Formula & System & Functional & Result \\
\hline
an isolated pair of neutral Si and Au atoms & lowest electronic state found & scalar-relativistic r2SCAN & highest occupied molecular orbital (HOMO) energy at r = 0.6 Å -7.00 eV; highest occupied molecular orbital (HOMO) energy at r = 0.7 Å -6.48 eV; highest occupied molecular orbital (HOMO) energy at r = 0.8 Å -5.84 eV; highest occupied molecular orbital (HOMO) energy at r = 0.9 Å -5.68 eV; highest occupied molecular orbital (HOMO) energy at r = 1 Å -5.64 eV; highest occupied molecular orbital (HOMO) energy at r = 1.1 Å -5.22 eV \\
an isolated pair of neutral Li and Cl atoms & lowest electronic state found & scalar-relativistic r2SCAN & highest occupied molecular orbital (HOMO) energy at r = 0.25 Å -4.27 eV; highest occupied molecular orbital (HOMO) energy at r = 0.3 Å -5.96 eV; highest occupied molecular orbital (HOMO) energy at r = 0.35 Å -6.18 eV; highest occupied molecular orbital (HOMO) energy at r = 0.4 Å -5.98 eV; highest occupied molecular orbital (HOMO) energy at r = 0.45 Å -5.69 eV; highest occupied molecular orbital (HOMO) energy at r = 0.5 Å -5.41 eV \\